Simulation summary

| compound | symmetry | theory | result | measured |
|---|---|---|---|---|
| TmRu$_{2}$Si$_{2}$ | No. 139 | DFT-r2SCAN | mass per unit volume 8.76 g cm⁻³; ΔE vs. competing phases -145 meV per atom; total DOS at the Fermi energy 0.43 per eV per atom | - |
| AlB2-type TiB2 | P6/mmm | DFT-r2SCAN | mass per unit volume 4.52 g cm⁻³; cohesive energy E$_{c}$ 6.80 eV atom⁻¹; total DOS at the Fermi energy 0.124 per eV per atom | density = 4.52 g/cm³ (hexagonal, theoretical density), cohesive energy = 445 kcal/mol (derived from formation enthalpy at 298 K) |
| Ni$_{2}$O$_{3}$ | No. 12 | r²SCAN+U | mass per unit volume 5.43 g cm⁻³; ΔE vs. competing phases 98 meV per atom | Ni2O3 (phase not stated): density = 4.8 g/cm³ |
| As$_{2}$S$_{3}$ | No. 206 | r²SCAN+rVV10 | mass per unit volume 3.37 g cm⁻³; ΔE vs. competing phases 93 meV per atom; cohesive energy E$_{c}$ 3.15 eV atom⁻¹ | As2S3 (orpiment, P21/c): density = 3.43 g/cm³ (298 K); As2S3 (phase not stated): cohesive energy = 3.32 eV per atom (heats of formation) |
| KSb$_{4}$I$_{12}$Br$_{7}$Cl$_{24}$ | No. 1 | rev-vdW-DF2 | mass per unit volume 3.60 g cm⁻³; ΔE vs. competing phases 42 meV per atom | - |
| Ni$_{2}$CuGe$_{3}$ | No. 193 | DFT-HSE06 | mass per unit volume 7.73 g cm⁻³; ΔE vs. competing phases 82 meV per atom | - |
| Th2CAs | Fd-3m | r²SCAN+rVV10 | mass per unit volume 9.97 g cm⁻³; ΔE vs. competing phases 7 meV per atom; cohesive energy E$_{c}$ 6.88 eV atom⁻¹; total DOS at the Fermi energy 0.34 per eV per atom | - |
| W$_{3}$GaSi$_{5}$ | No. 5 | DFT-r2SCAN | mass per unit volume 10.31 g cm⁻³; ΔE vs. competing phases 55 meV per atom; cohesive energy E$_{c}$ 5.78 eV atom⁻¹; total DOS at the Fermi energy 0.24 per eV per atom | - |
| Hf$_{5}$BN$_{3}$ | No. 8 | DFT-r2SCAN | mass per unit volume 12.95 g cm⁻³; ΔE vs. competing phases 40 meV per atom; cohesive energy E$_{c}$ 7.30 eV atom⁻¹; total DOS at the Fermi energy 0.33 per eV per atom | - |
| Sr$_{9}$Y$_{2}$Bi$_{2}$Se$_{9}$ | No. 12 | DFT-r2SCAN | mass per unit volume 5.09 g cm⁻³; ΔE vs. competing phases 56 meV per atom; cohesive energy E$_{c}$ 4.44 eV atom⁻¹ | - |
| LaFe7O12 | Im-3 | r²SCAN+U | mass per unit volume 5.65 g cm⁻³ | - |
| Pb15MoO16 | I4mm | DFT-r2SCAN | mass per unit volume 8.58 g cm⁻³; cohesive energy E$_{c}$ 4.12 eV atom⁻¹ | - |
| Pd$_{4}$Ga$_{3}$Sb | No. 4 | DFT-r2SCAN | mass per unit volume 9.78 g cm⁻³; ΔE vs. competing phases 94 meV per atom; cohesive energy E$_{c}$ 3.93 eV atom⁻¹; total DOS at the Fermi energy 0.34 per eV per atom | - |
| Ta36TlSi17C18 | P-6m2 | DFT-r2SCAN | mass per unit volume 12.35 g cm⁻³; ΔE vs. competing phases 95 meV per atom; cohesive energy E$_{c}$ 7.55 eV atom⁻¹; total DOS at the Fermi energy 0.29 per eV per atom | - |
| Zr$_{2}$Al$_{5}$Ge | No. 65 | DFT-PBEsol | mass per unit volume 4.73 g cm⁻³; ΔE vs. competing phases 2 meV per atom; total DOS at the Fermi energy 0.21 per eV per atom | - |
| Ti5Ag4 | I4/mmm | DFT-r2SCAN | mass per unit volume 7.22 g cm⁻³; ΔE vs. competing phases 21 meV per atom; cohesive energy E$_{c}$ 3.91 eV atom⁻¹; total DOS at the Fermi energy 0.55 per eV per atom | - |